Calculated properties

tetragonal ordered Ba0.5Sr0.5ZrO3 (P4/mmm, no. 123) (+1.6% strain applied along the [100] axis) was studied in DFT (PBEsol) (remark: doubtful: the result may have an error that comes from the set-up or the analysis), where its CBM effective mass equals 0.49 m_e.
rhombohedral Hf3Si3N8 (R3, no. 146) (+1.5% strain applied along the [1-100] axis) was studied in DFT-LDA, where its calculated smallest valence-to-conduction band gap at the same k-point equals 2.638 eV.
hexagonal SnIn2CuO6 (P-6m2, no. 187) (in the CdIn2SnO6 lattice) was studied in DFT (PBEsol), where its average nearest-neighbor distance equals 2.096 Å and its average Cu-site bond length (3 nearest neighbors) equals 2.059 Å.
Within PBE+D3(BJ), 1T-niobium diselenide (remark: without LO-TO splitting) is found to have an ω_max(Γ) of 310 cm^-1.